Within EAM (force field), Fe3Co2Ni5 (P3m1) (remark: without LO-TO splitting) is found to have a top zone-centre optical mode of 303 cm-1.